Ga2Al2N3As (No. 1), neutral Al-on-As antisite defect (Al_As) (next to 1 Al and 3 Ga), 32-atom cell, chemical potentials of the pure elements by r2SCAN+SOC (remark: doubtful: it includes the strain energy of another functional's geometry) → defect formation enthalpy ΔH_f 2.78 eV